| crystal | method | remark | activation barrier from the separately adsorbed reactants [eV] |
|---|---|---|---|
| Mo(OH)Cl4(a) + H(a) → MoCl4(a) + H2O(a) on Mo5Si3(110) (Si-terminated) | RPBE//rev-vdW-DF2 | the barrier may be far too high, as the path may not begin at the reactant's lowest pose; only an estimate, as no saddle converged; further bonds break past the saddle | 1.89 |